DFT results

Calculations on the band of the Hf-O stretch of O bonded to two Hf and Ru (the lower in wavenumber of 2 such; one mode per cell) at the reacting site after the step O-H* + RuCp2 → O-Ru(C5H5)* + CpH on hydroxylated monoclinic HfO2(-111), with 2.3 terminal OH and 2.3 bridging OH per nm² (1.3 nm² cell) with r2SCAN+rVV10 (remark: not checked against measurements; the product may have lower forms; less sure, as it couples to atoms that were held) yield an infrared intensity (per cell, field normal to the surface) of 0.1 km/mol.